Computed values

[DFT-PBEsol] Ag2CdGeS4 (Pmn21), vanadium incorporated on the silver sublattice, substituted fraction x = 1/8: substitution energy = 0.66 eV
[PET-OMat-S (machine-learned potential)] Ba4OBr6 (P63mc), yttrium incorporated on the barium sublattice (10-fold site), substituted fraction x = 1/16: substitution energy = 1.15 eV
[DFT-r2SCAN] D022 VPt3 (I4/mmm), Li substituting for Pt (site 2 of 2), 1 in 24: substitution energy = -0.05 eV
[DFT-r2SCAN] Sr2PdAg (P4/mmm), magnesium incorporated on the strontium sublattice, substituted fraction x = 1/16: substitution energy = 0.43 eV
[r2SCAN+rVV10] eulytite (bismuth orthosilicate), molybdenum incorporated on the silicon sublattice, substituted fraction x = 1/6: substitution energy = 5.24 eV
[DFT (LDA)] Ti3AlC2 (P63/mmc), S substituting for C, 1 in 16 (remark: doubtful: it includes the strain energy of another functional's geometry): substitution energy = -0.52 eV
[optPBE-vdW] AuCu (R-3m), nickel incorporated on the gold sublattice, substituted fraction x = 1/16 (remark: doubtful: it includes the strain energy of another functional's geometry): substitution energy = 0.07 eV
[DFT-PBEsol] Hf2MoRu (P4/mmm), manganese incorporated on the ruthenium sublattice, substituted fraction x = 1/8: substitution energy = 1.36 eV
[MACE-MPA-0 (machine-learned potential)] SnGe5 (P1), silicon incorporated on the tin sublattice (site 2 of 2), substituted fraction x = 1/6: substitution energy = 0.01 eV
[BEEF-vdW] MgHfRhGa (F-43m), indium incorporated on the gallium sublattice, substituted fraction x = 1/8: substitution energy = 0.76 eV
[GAM] YCrO4F (C2/m), bromine incorporated on the oxygen sublattice (site 1 of 3), substituted fraction x = 1/16 (remark: doubtful: it includes the strain energy of another functional's geometry): substitution energy = 1.88 eV
[rev-vdW-DF2] Ca3Ag2Zn (C2/m), Li substituting for Ag, 1 in 8 (remark: doubtful: it includes the strain energy of another functional's geometry): substitution energy = 0.63 eV